diamond cubic Si [Fd-3m], Mg on Si's site, charge -1, spin 1/2, about C3v symmetry, nucleus: Si with 3 Si at 2.32 to 2.34 Å and 1 Mg at 2.51 Å, 4.17 Å from the atom with the most spin, mean of 3 alike; HSE06 hybrid DFT (remark: rough, as it's sensitive to the k-mesh; the isotropic part lacks core polarization); eigenvalue of A(²⁹Si) closest to zero -7.14 MHz; median-magnitude eigenvalue of A(²⁹Si) -7.40 MHz; ²⁹Si principal hyperfine coupling constant of largest magnitude -19.2 MHz